{"formula": "Cd3SSeTe", "sg": "Imm2", "xc": "LDA", "shear sound speed (polycrystalline) [km s⁻¹]": 1.695, "Debye temperature from elastic constants [K]": 186.5}
{"formula": "ordered Sn0.75Si0.25O2", "sg": "Immm", "xc": "PBEsol", "shear sound speed (polycrystalline) [km s⁻¹]": 3.764, "Debye temperature from elastic constants [K]": 562.5}
{"formula": "Ca2PN3", "sg": "Cmc21", "xc": "PBEsol", "shear sound speed (polycrystalline) [km s⁻¹]": 4.260, "Debye temperature from elastic constants [K]": 593.2}
{"formula": "K3LaTb2S6", "sg": "C2/m", "xc": "MACE-MPA-0 (machine-learned potential)", "shear sound speed (polycrystalline) [km s⁻¹]": 2.505, "Debye temperature from elastic constants [K]": 274.0}
{"formula": "TiV3C4", "sg": "Pm-3m", "xc": "PET-OMAD-S (machine-learned potential)", "shear sound speed (polycrystalline) [km s⁻¹]": 5.509, "Debye temperature from elastic constants [K]": 874.5}
{"formula": "Rb2AuAs", "sg": "Cmcm", "xc": "LDA", "shear sound speed (polycrystalline) [km s⁻¹]": 1.387, "Debye temperature from elastic constants [K]": 149.3}
{"formula": "Mg2Cd2ZnS5", "sg": "Cm", "xc": "PBEsol", "shear sound speed (polycrystalline) [km s⁻¹]": 2.341, "Debye temperature from elastic constants [K]": 277.2}
{"formula": "Hf4Ni4AlGaSb2", "sg": "I-4", "xc": "HISS", "shear sound speed (polycrystalline) [km s⁻¹]": 3.041, "Debye temperature from elastic constants [K]": 386.0}
{"formula": "Al2H5F", "sg": "C2", "xc": "PBEsol", "shear sound speed (polycrystalline) [km s⁻¹]": 4.813, "Debye temperature from elastic constants [K]": 756.8}
{"formula": "Au3Cu2Ag", "sg": "C2/m", "xc": "PBEsol", "shear sound speed (polycrystalline) [km s⁻¹]": 1.540, "Debye temperature from elastic constants [K]": 209.7}
{"formula": "Cu2MgSiSeSTe2", "sg": "Cm", "xc": "rVV10+U", "shear sound speed (polycrystalline) [km s⁻¹]": 2.172, "Debye temperature from elastic constants [K]": 247.6}
{"formula": "Ti3VRu4", "sg": "Im-3m", "xc": "r2SCAN", "shear sound speed (polycrystalline) [km s⁻¹]": 3.602, "Debye temperature from elastic constants [K]": 494.7, "average DOS within approximately ±0.4 eV of the Fermi level [states/eV per atom]": 0.756}